First-principles data

Y2RuPd3Si4 [No. 115]
functional: DFT (r2SCAN)
G: 78.2 GPa
elastic modulus (E): 200 GPa
Poisson's ratio: 0.28
mass per unit volume: 7.06 g/cm^3
bulk modulus B: 151 GPa
universal anisotropy: 0.05

LuCuO2 [No. 166]
functional: DFT (r2SCAN)
G: 40.1 GPa
elastic modulus (E): 110 GPa
Poisson's ratio: 0.37
mass per unit volume: 7.76 g/cm^3
bulk modulus B: 131 GPa
universal anisotropy: 3.5